DFT results

N4ZnZr3 (No. 139) was studied in DFT (LDA), where its formation energy equals -1.68 eV/atom.

Ca3BiBrCl2 (P4/mmm) was studied in vdW-DF2, where its formation energy equals -2.06 eV/atom.

Within hybrid DFT (HSE06), AlAsCdO (No. 29) is found to have a formation energy of -1.03 eV/atom.

Cu3GeLa (No. 8) was studied in DFT (r2SCAN) (remark: doubtful: it includes the strain energy of another functional's geometry), where its formation energy equals -0.35 eV/atom.

Within DFT (LDA), ordered SiTe1.5S0.5 (No. 5) is found to have a formation energy of -0.16 eV/atom.

BaCu2Te2 (I4/mmm) was studied in hybrid DFT (HSE06), where its formation energy equals -0.91 eV/atom.

Ag4AlCa (No. 216) was studied in MACE-MPA-0 (machine-learned potential), where its formation energy equals -0.13 eV/atom.

AlB4P4Sb (I-4) was studied in DFT (r2SCAN), where its formation energy equals -0.25 eV/atom.

ordered Mg0.75Zn0.25Se (No. 121) was studied in WC (remark: doubtful: it includes the strain energy of another functional's geometry), where its formation energy equals -1.08 eV/atom.

Ag2Au2SbSn (No. 107) was studied in DFT (r2SCAN), where its formation energy equals -0.03 eV/atom.

Within DFT (r2SCAN), MgGa2O4 (Cmcm) is found to have a formation energy of -2.27 eV/atom.

Within optB88-vdW, SrIn2Se4 (I422) is found to have a formation energy of -0.98 eV/atom.

Sb2SiTe4 (No. 166) was studied in MS-B86bl (remark: doubtful: it includes the strain energy of another functional's geometry), where its formation energy equals 0.01 eV/atom.

Within SG4, FrRbAg2TeSe (C2/m) is found to have a formation energy of -0.57 eV/atom.

Within DFT-PBEsol, GeMg6O8 (No. 225) is found to have a formation energy of -2.65 eV/atom.

Al5NbRuTi (No. 123) was studied in PET-OMat-S (machine-learned potential), where its formation energy equals -0.34 eV/atom.

Within hybrid DFT (HSE06), AuLa2Sr (No. 99) (remark: doubtful: it includes the strain energy of another functional's geometry) is found to have a formation energy of -0.30 eV/atom.

Within DFT-PBEsol, NaRhO2 (R3m) is found to have a formation energy of -1.13 eV/atom.

Cu2Si2S3O3 (Pmm2) was studied in DFT (LDA) (remark: doubtful: it includes the strain energy of another functional's geometry), where its formation energy equals -1.13 eV/atom.

costibite CoSSb (No. 31) was studied in DFT (r2SCAN), where its formation energy equals -0.38 eV/atom.

Rb3BrI2 (P-3m1) was studied in DFT (r2SCAN), where its formation energy equals -1.92 eV/atom.

Within DFT (LDA), tetragonal LaVO4 (I41/amd) (remark: doubtful: it includes the strain energy of another functional's geometry) is found to have a formation energy of -3.32 eV/atom.

Al2VAsO8 (F-43m) was studied in AM05, where its formation energy equals -1.97 eV/atom.

Within WC, Hg2GeO4 (Fddd) (remark: doubtful: it includes the strain energy of another functional's geometry) is found to have a formation energy of -0.91 eV/atom.